First-principles data

1. Cs2BrCl5 [R-3m, #166]: HSE06 energy of formation -1.10 eV per atom
2. ZrCoH3 [Cmcm]: r2SCAN energy of formation -0.44 eV per atom
3. Ti2TaGe (titanium tantalum germanide) [P4/mmm, #123]: r2SCAN density 8.87 g/cm³, energy above competing phases 117 meV/atom, cohesive energy 5.69 eV/atom, states at Fermi level 0.78 per eV per atom
4. Na6CdO4 (sodium cadmium oxide) [P6_3mc, #186]: G0W0 with spin-orbit coupling calculated band gap 3.54 eV